Calculated properties

* LiI (space group Pnma, #62): PBE bulk modulus B 7 GPa; vs expt.: LiI (NaCl structure, Fm-3m): bulk modulus 17.1 GPa (298 K, adiabatic)
* AgYbSb (space group Pnma, #62): r2SCAN bulk modulus B 61 GPa
* Ni3La2As4 (space group C222, #21): r2SCAN bulk modulus B 104 GPa
* SnRh3 (space group I4/mmm, #139): r2SCAN bulk modulus B 225 GPa
* Be3Cr2Si (space group P63/mmc, #194), without spin polarization: r2SCAN bulk modulus B 205 GPa
* SrC6 (space group R-3m): r2SCAN bulk modulus B 145 GPa
* AlMn2NaTe4 (space group I-42m, #121): r2SCAN+rVV10 bulk modulus B 36 GPa
* MoTiGdN4 (space group Cmc21, #36): r2SCAN bulk modulus B 204 GPa
* Ga3Pt4Pd (space group Cmmm, #65): PBE bulk modulus B 184 GPa
* ScMoN2 (space group P63/mmc): r2SCAN bulk modulus B 281 GPa
* MgTi2B2O2 (space group R-3m): PBE bulk modulus B 206 GPa
* EuBaSi4 (space group I-4m2, #119): r2SCAN bulk modulus B 57 GPa
* PbInTi6 (space group R-3m, #166): r2SCAN bulk modulus B 106 GPa
* BaPt (space group P63/mmc): r2SCAN+rVV10 bulk modulus B 58 GPa
* ZrNbAlC (space group P-3m1): r2SCAN bulk modulus B 153 GPa
* Sc2Cu2Be15 (space group C2/m): PBE bulk modulus B 117 GPa
* AlLaSr2O5 (space group I4/mcm, #140): r2SCAN bulk modulus B 114 GPa
* Rh2CaAs2 (space group I4/mmm, #139): r2SCAN bulk modulus B 105 GPa
* Be2B6ON6 (space group R-3m, #166), without spin polarization: r2SCAN bulk modulus B 316 GPa
* TiMnBa2O6 (space group Fm-3m, #225): r2SCAN+U bulk modulus B 176 GPa
* inverse trirutile Cr2WO6 (space group P42/mnm): r2SCAN+U bulk modulus B 233 GPa
* TaTlS3 (space group Pnma, #62): r2SCAN+rVV10 bulk modulus B 40 GPa
* Th3B2C3 (space group P2/m, #10): r2SCAN bulk modulus B 126 GPa
* AgPbAuO2 (space group C2/c): r2SCAN+rVV10 bulk modulus B 59 GPa